Simulation summary

Task: estimate the r2SCAN+rVV10 result for C6H9ClN2O6S in P21.
Answer: nearest neighbours (H–N) 1.02 Å, nearest neighbours (C–H) 1.08 Å, nearest neighbours (C–C) 1.38 Å, nearest neighbours (O–Cl) 1.44 Å and nearest neighbours (O–S) 1.44 Å

Task: estimate the r2SCAN+U+rVV10 shifted to the HSE06 gap result for CsTlMnBr4 in P2_1/m.
Answer: refractive index at long wavelengths 1.89, electronic permittivity 3.58, refractive index at 589 nm 1.95, birefringence at long wavelengths 0.061, birefringence at 589 nm 0.069 and Abbe number 23

Q: What does HSE give for Na4Y3BiS8 in R-3m?
A: The calculated band gap with spin-orbit coupling is 2.81 eV.

Task: estimate the r²SCAN result for Zr3Ti4 in P63/m.
Answer: electrons outside the atoms per formula unit 0.04